{"formula": "C segregated to the Σ75 (3 -4 0)/(2 -11 10) asymmetric grain boundary (52.2°) in fcc Cu", "case": "energetically lowest configuration sampled, 2.09 solute atoms per square nanometre", "xc": "r2SCAN + Landauer transport", "remark": "this method missed its lab check on pure metals' clean boundaries; may depend on the cell's size; may not be converged", "added area-specific resistance vs. the undoped boundary [fΩ m²]": 0.113, "ASR (area-specific resistance) [fΩ m²]": 0.309, "average electron reflection coefficient [%]": 26.5, "Landauer conductance per unit cross-sectional area [×10¹⁵ S/m²]": 0.8583}
{"formula": "N at the (20-21)[1-210] symmetric tilt grain boundary in hcp Ru", "case": "interstitial, 4.18 solute atoms per nm²", "xc": "r2SCAN + Landauer transport", "remark": "this method missed its lab check on pure metals' clean boundaries; may not be converged", "added area-specific resistance vs. the undoped boundary [fΩ m²]": 0.068, "ASR (area-specific resistance) [fΩ m²]": 0.534, "average electron reflection coefficient [%]": 44.5, "Landauer conductance per unit cross-sectional area [×10¹⁵ S/m²]": 0.8329}
{"formula": "C54 TiSi2 (101) twin boundary with interstitial hydrogen", "case": "1.24 solute atoms per nm², with a the shortest axis and c the longest", "xc": "LAK + Landauer transport", "remark": "the same calculation in r2SCAN missed its lab check on pure metals' clean boundaries; the solute hardly binds there; the solute's site lies off the boundary plane; may not be converged", "added area-specific resistance vs. the undoped boundary [fΩ m²]": 0.103, "ASR (area-specific resistance) [fΩ m²]": 1.07, "average electron reflection coefficient [%]": 40.9, "Landauer conductance per unit cross-sectional area [×10¹⁵ S/m²]": 0.3827}
{"formula": "fcc Ir Σ3(112)[1-10] symmetric tilt GB with P solute", "case": "interstitially segregated, 1.38 solute atoms per square nanometre", "xc": "LAK + Landauer transport", "remark": "the same calculation in r2SCAN missed its lab check on pure metals' clean boundaries; may not be converged", "added area-specific resistance vs. the undoped boundary [fΩ m²]": -0.064, "ASR (area-specific resistance) [fΩ m²]": 0.539, "average electron reflection coefficient [%]": 51.4, "Landauer conductance per unit cross-sectional area [×10¹⁵ S/m²]": 0.9533}
{"formula": "(101) symmetric tilt grain boundary about the [010] axis in θ-CuAl2, with Ag replacing Cu", "case": "segregant areal density 4.34 nm^-2", "xc": "r2SCAN + Landauer transport", "remark": "this method missed its lab check on pure metals' clean boundaries; a lower structure of the clean boundary exists; the solute changed the boundary's structure; may not be converged", "added area-specific resistance vs. the undoped boundary [fΩ m²]": 0.162, "ASR (area-specific resistance) [fΩ m²]": 0.830, "average electron reflection coefficient [%]": 44.8, "Landauer conductance per unit cross-sectional area [×10¹⁵ S/m²]": 0.5394}
{"formula": "Mn in the Σ = 5 (310) symmetric tilt boundary of fcc Rh, tilt axis [001]", "case": "Rh-site substitution, solute areal density 4.38 nm⁻²", "xc": "r2SCAN + Landauer transport", "remark": "this method missed its lab check on pure metals' clean boundaries; the solute changed the boundary's structure; what a magnetic solute adds depends strongly on the functional; may not be converged", "added area-specific resistance vs. the undoped boundary [fΩ m²]": 0.038, "ASR (area-specific resistance) [fΩ m²]": 0.562, "average electron reflection coefficient [%]": 57.1, "Landauer conductance per unit cross-sectional area [×10¹⁵ S/m²]": 1.015}
{"formula": "C occupying an interstitial site at the CsCl-type NiAl Σ5 (210)/[001] symmetric tilt grain boundary", "case": "segregant areal density 5.45 nm^-2", "xc": "r2SCAN + Landauer transport", "remark": "this method missed its lab check on pure metals' clean boundaries; the solute changed the boundary's structure; may not be converged", "added area-specific resistance vs. the undoped boundary [fΩ m²]": 0.127, "ASR (area-specific resistance) [fΩ m²]": 0.944, "average electron reflection coefficient [%]": 49.0, "Landauer conductance per unit cross-sectional area [×10¹⁵ S/m²]": 0.5187}
{"formula": "P at the Σ7(321)[-111] symmetric tilt GB in bcc W", "case": "interstitially segregated, 5.32 solute atoms per square nanometre", "xc": "LAK + Landauer transport", "remark": "the same calculation in r2SCAN missed its lab check on pure metals' clean boundaries; may not be converged", "added area-specific resistance vs. the undoped boundary [fΩ m²]": 0.81, "ASR (area-specific resistance) [fΩ m²]": 2.18, "average electron reflection coefficient [%]": 61.3, "Landauer conductance per unit cross-sectional area [×10¹⁵ S/m²]": 0.2808}
{"formula": "substitutional Zn on Sc sites at the Σ5 (210)[001] STGB in L1₂ Al3Sc", "case": "segregant areal density 2.68 nm^-2", "xc": "PBEsol + Landauer transport", "remark": "the same calculation in r2SCAN missed its lab check on pure metals' clean boundaries; may not be converged", "added area-specific resistance vs. the undoped boundary [fΩ m²]": 0.58, "ASR (area-specific resistance) [fΩ m²]": 2.06, "average electron reflection coefficient [%]": 54.4, "Landauer conductance per unit cross-sectional area [×10¹⁵ S/m²]": 0.2639}
{"formula": "aluminum on the ruthenium sublattice at the asymmetric Σ75 boundary between (3 -4 0) and (2 -11 10) grains of CsCl-type RuAl misoriented by 52.2°", "case": "areal antisite concentration of 5.99 nm⁻², lowest-energy geometry obtained", "xc": "r2SCAN + Landauer transport", "remark": "this method missed its lab check on pure metals' clean boundaries; includes any change in the boundary's own structure; a lower structure may exist; may depend on the cell's size", "added area-specific resistance vs. the undoped boundary [fΩ m²]": 1.36}
{"formula": "Ni substituting for Si at the Σ11 (113)[1-10] symmetric tilt grain boundary in fluorite CoSi2", "case": "1.07 solute atoms per nm²", "xc": "PBEsol + Landauer transport", "remark": "the same calculation in r2SCAN missed its lab check on pure metals' clean boundaries; may not be converged", "added area-specific resistance vs. the undoped boundary [fΩ m²]": -0.28, "ASR (area-specific resistance) [fΩ m²]": 1.59, "average electron reflection coefficient [%]": 56.4, "Landauer conductance per unit cross-sectional area [×10¹⁵ S/m²]": 0.3537}
{"formula": "S at the Σ11(332)[1-10] STGB in bcc Mo", "case": "interstitially segregated, 1.07 solute atoms per square nanometre", "xc": "r2SCAN + Landauer transport", "remark": "this method missed its lab check on pure metals' clean boundaries; may not be converged", "added area-specific resistance vs. the undoped boundary [fΩ m²]": -0.002, "ASR (area-specific resistance) [fΩ m²]": 0.912, "average electron reflection coefficient [%]": 52.3, "Landauer conductance per unit cross-sectional area [×10¹⁵ S/m²]": 0.5737}